First-principles data

formula & space group & case & functional & remark & result \\
\hline
triclinic Y$_2$Pt$_2$Ga$_2$Sn & P1 & - & r2SCAN & - & average nearest-neighbor distance around Sn (CN = 6) 2.809 Å \\
orthorhombic Pd$_3$Ag$_5$ & Cmmm & neutral Pd vacancy (VPd) (next to 10 Ag and 2 Pd), 32-atom supercell, Ag-rich conditions & r2SCAN & - & formation energy E$_f$ 0.8 eV \\
monoclinic Cu$_2$Co$_8$Ni & C2/m & - & PBEsol & - & ΔE$_f$ 0.1 eV/atom \\
tetragonal TiPd$_9$Te$_2$ & P4/mmm & neutral Ti-on-Te antisite defect (TiTe), 24 atoms per supercell, pure elements as reference & optB88-vdW & doubtful: it includes the strain energy of another functional's geometry & formation energy E$_f$ -1.8 eV \\
tetragonal Hf$_2$TiCrN$_4$(100) surface & I$\bar{4}$m2 & 6.6 Å thick film & r²SCAN+rVV10 & - & net spin moment 0.5 Bohr magnetons per atom \\
tetragonal Ag$_4$Zn$_3$ & I4/mmm & - & PBEsol & - & lowest q = 0 optical phonon frequency ν$_{opt}$ (minus sign if imaginary) 66.16 cm⁻¹ \\
tetragonal Y$_2$CuGa(110) surface & P4/mmm & 7.3 Å thick film & r²SCAN+SOC & - & specific surface energy 1.1 J/m² \\
monoclinic Ge$_2$Si$_3$C$_2$ & Cm & neutral C vacancy (VC) (site 2 of 4), 42 atoms/cell & r2SCAN & - & density of states within about 0.4 eV of the Fermi energy 0.135 states/eV per atom \\